Simulation summary

Within HSE06, Ge2 Sb1 Te4 (P-1) is found to have a density of states within about 0.4 eV of the Fermi level of 0.322 states/eV per atom.

Within r2SCAN, Co2 Ni1 O4 (I4_1/amd) is found to have a density of states within about 0.4 eV of the Fermi level of 0.419 states/eV per atom, a spin polarisation near the Fermi level of -99.47 % and a largest spin moment on one atom of 1.542 μB.

A neutral C vacancy (next to 3 Hf and 3 Mo) in Hf2Mo2C3 (P-1) (35-atom cell) was studied in PBEsol, where its density of states within about 0.4 eV of the Fermi level equals 0.417 states/eV per atom.

Ag1 Al8 Au6 Cu1 La4 (I-42m) was studied in PBEsol, where its density of states within about 0.4 eV of the Fermi level equals 0.544 states/eV per atom, its highest zone-centre vibration of the computed cell equals 309.3 cm⁻¹ and its energy of mixing from La2Au3AgAl4 and La2Au3CuAl4 in the P-4m2 structure equals -2.640 meV/atom.

Within HSE06, the point defect Zr_{Hf} (site 1 of 3) in Hf5 Zn1 (Cmmm) (1 out of 30) is found to have a density of states within about 0.4 eV of the Fermi level of 0.760 states/eV per atom.

Within HSEsol, Ti3TaCu2 (P4/mmm) (remark: doubtful: this method may have relaxed the cell to another structure than the given one) is found to have a density of states within about 0.4 eV of the Fermi level of 0.759 states/eV per atom.

Sn substituting for In in HfPdIn (P31m) (1 in 9) was studied in OFR2, where its density of states within about 0.4 eV of the Fermi level equals 0.476 states/eV per atom.

Within r2SCAN, the point defect Va_{Pd}^{0} in In3 Pd2 Pt1 Y3 (P31m) (27 atoms/cell) is found to have a density of states within about 0.4 eV of the Fermi level of 0.635 states/eV per atom.

Within SG4, the point defect Ga_{Zn} in Al2 Cu4 Ti1 Zn1 (P4/mmm) (1 out of 4) is found to have a density of states within about 0.4 eV of the Fermi level of 0.397 states/eV per atom.

Within r2SCAN+SOC, the point defect Sn_{Ti} (site 2 of 2) in D024 TiPd3 (P6_3/mmc) (1 out of 12) is found to have a density of states within about 0.4 eV of the Fermi level of 0.385 states/eV per atom.

Within HSE12, Ag1 Au1 In2 Ni1 (P3m1) is found to have a density of states within about 0.4 eV of the Fermi level of 0.369 states/eV per atom.

Within optB88-vdW, a neutral Y vacancy (next to 2 Se and 4 Si) in Y2SiSe (P4/mmm) (32-atom cell) is found to have a density of states within about 0.4 eV of the Fermi level of 0.370 states/eV per atom.

Si substituting for Co in Heusler FeCo2Ge (Fm-3m) (1 in 16) was studied in PBEsol, where its density of states within about 0.4 eV of the Fermi level equals 1.003 states/eV per atom, its spin polarisation near the Fermi level equals -60.01 %, its net spin moment of the cell equals 39.67 μB and its largest spin moment on one atom equals 2.791 μB.

Al1 Cu1 Mg3 Y3 Zn1 (P-6) was studied in HSE06, where its density of states within about 0.4 eV of the Fermi level equals 0.586 states/eV per atom.

Within rVV10, ordered Ta2.5Nb1.5N3 (C2/m) is found to have a density of states within about 0.4 eV of the Fermi level of 0.350 states/eV per atom.

The point defect Bi_{Se} (site 7 of 7) in S1 Se7 Sn3 Ta1 (Pm) (Bi doping level: 14.3%) was studied in MN15-L (remark: doubtful: the average over energy may be far from the value at the Fermi level itself, and can even change the other way), where its density of states within about 0.4 eV of the Fermi level equals 0.222 states/eV per atom.